Simulation summary

Within r2SCAN ΔSCF on r2SCAN+rVV10 geometries, a surface Hf atom (bonded to 4 O and 2 F, and to F of the adsorbate; 1.1 Å below the adsorbate-free surface's top heavy atom; one of 2 alike) beside reacted SiF4 (split into F3Si (on Hf and O) and F (on Hf)) on fluorinated (001) surface of monoclinic HfO2 with a bridging F coverage of 7.6 nm⁻² (adsorbed at an areal density of 0.95/nm²) (remark: its lab check passed, but had no case like this; one of several forms of this termination; the surface is metastable, as it has a lower form; other products may be lower; less sure for a transition metal in a compound) is found to have a core-level Hf 4f7/2 binding-energy shift (relative to the substrate's own line) of 0.26 eV, an initial-state part of the Hf 4f7/2 shift (relative to the substrate's own line) of -0.09 eV and a final-state (screening) part of the Hf 4f7/2 shift (relative to the substrate's own line) of 0.35 eV. Within HSE06 ΔSCF on r2SCAN+rVV10 geometries, a Hf atom (in C6H18HfN3; bonded to 3 N, and to 3 O of the surface) of the adsorbed product of the step O-H* + Hf(NMe2)4 → O-Hf(NMe2)3* + HNMe2 on hydroxylated monoclinic ZrO2(001) surface (7.5 bridging OH/nm²) (adsorbed at an areal density of 0.93/nm²) (remark: not checked against measurements; the product may have lower forms; less sure for a transition metal in a compound) is found to have a core-level Hf 4f7/2 binding-energy shift (relative to Hf bonded to 4 N in gaseous Hf(NMe2)4) of 0.22 eV. Within HSE06 ΔSCF on r2SCAN+rVV10 geometries, a Hf atom (bonded to 4 O, and to O of the surface) of intact adsorbed Hf(OMe)4 on a-Si2N2O whose surface holds 1.7 NH2, 3.4 OH and 3.4 NH per nm² (adsorbed at an areal density of 0.85/nm²) (remark: not checked against measurements; one small patch, and a learned potential made the glass; the surface is metastable, as it has a lower form; less sure for a transition metal in a compound) is found to have a core-level Hf 4f7/2 binding-energy shift (relative to Hf bonded to 4 O in gaseous Hf(OMe)4) of -0.27 eV. Within PBEsol ΔSCF on r2SCAN+rVV10 geometries, a Hf atom (bonded to 4 N, and to 2 O of the surface) of intact adsorbed Hf(NEtMe)4 on Mo(110), with half a layer of O in threefold hollows (2×1) (coverage 0.55 per nm²) (remark: not checked against measurements; at best metastable, as a reacted form is lower; less sure for a transition metal in a compound) is found to have a core-level Hf 4f7/2 binding-energy shift (relative to Hf bonded to 4 N in gaseous Hf(NEtMe)4, after adding the adsorbate-free surface's work function) of 0.64 eV.